HfTaSe4 (C2/m), on the lattice of HfVSe4; optB86b-vdW; theoretical band gap 0.00 eV